{"compound": "HfSeTe", "space_group": "F-43m", "method": "DFT-r2SCAN", "remark": "without LO-TO splitting", "highest-frequency Γ mode without LO–TO splitting [cm⁻¹]": 200}
{"compound": "stannous selenide", "space_group": "P63mc", "method": "DFT (LDA)", "remark": "without LO-TO splitting", "highest-frequency Γ mode without LO–TO splitting [cm⁻¹]": 208}
{"compound": "Ba3Sb2O8", "space_group": "R-3m", "method": "DFT-HSE06", "remark": "without LO-TO splitting", "highest-frequency Γ mode without LO–TO splitting [cm⁻¹]": 792}
{"compound": "CsBiS2", "space_group": "R3m", "method": "DFT-PBEsol", "remark": "without LO-TO splitting", "highest-frequency Γ mode without LO–TO splitting [cm⁻¹]": 249}
{"compound": "Sn3GeSi", "space_group": "R3m", "method": "DFT-PBEsol", "remark": "without LO-TO splitting", "highest-frequency Γ mode without LO–TO splitting [cm⁻¹]": 355}
{"compound": "HgLiBr3", "space_group": "C2/m", "system": "-1% (001) biaxial strain", "method": "r2SCAN+D3(BJ)", "remark": "without LO-TO splitting", "highest-frequency Γ mode without LO–TO splitting [cm⁻¹]": 283}
{"compound": "YLi2O6I", "space_group": "R-3", "method": "DFT-PBEsol", "remark": "without LO-TO splitting", "highest-frequency Γ mode without LO–TO splitting [cm⁻¹]": 742}
{"compound": "cuprous phosphate", "space_group": "P-3m1", "method": "rVV10", "remark": "without LO-TO splitting", "highest-frequency Γ mode without LO–TO splitting [cm⁻¹]": 961}
{"compound": "AlSnInSc", "space_group": "Pmmm", "method": "DFT-PBEsol", "remark": "without LO-TO splitting", "highest-frequency Γ mode without LO–TO splitting [cm⁻¹]": 228}
{"compound": "CuCeGe", "space_group": "P63/mmc", "method": "DFT-PBEsol", "remark": "without LO-TO splitting", "highest-frequency Γ mode without LO–TO splitting [cm⁻¹]": 236}
{"compound": "Ba2BN2Br", "space_group": "R-3m", "method": "DFT-r2SCAN", "remark": "without LO-TO splitting", "highest-frequency Γ mode without LO–TO splitting [cm⁻¹]": 1737}
{"compound": "Lu2OSeF2", "space_group": "R-3m", "system": "lattice parameters set to La2OSeF2 values", "method": "SevenNet-l3i5 (machine-learned potential)", "remark": "without LO-TO splitting", "highest-frequency Γ mode without LO–TO splitting [cm⁻¹]": 497}
{"compound": "Y3MgN", "space_group": "Pm-3m", "system": "+3% equibiaxial strain in (001), other strain components zero", "method": "DFT-r2SCAN", "remark": "without LO-TO splitting", "highest-frequency Γ mode without LO–TO splitting [cm⁻¹]": 321}
{"compound": "SnAu4Pd", "space_group": "C2/m", "method": "DFT-r2SCAN", "remark": "without LO-TO splitting", "highest-frequency Γ mode without LO–TO splitting [cm⁻¹]": 144}
{"compound": "In2BaO4", "space_group": "Fd-3m", "method": "DFT-r2SCAN", "remark": "without LO-TO splitting", "highest-frequency Γ mode without LO–TO splitting [cm⁻¹]": 598}
{"compound": "AgTi2", "space_group": "I4/mmm", "system": "-1.5% uniaxial strain parallel to [001]", "method": "DFT-HSE06", "remark": "without LO-TO splitting", "highest-frequency Γ mode without LO–TO splitting [cm⁻¹]": 314}